Simulation summary

According to vdW-DF3-opt2, Ba2ZrS4 [I4/mmm] has a formation energy of -2.05 eV atom⁻¹.
At the r2SCAN level, VGeSi [P3<sub>2</sub>12, No. 153] shows a formation energy of -0.26 eV atom⁻¹.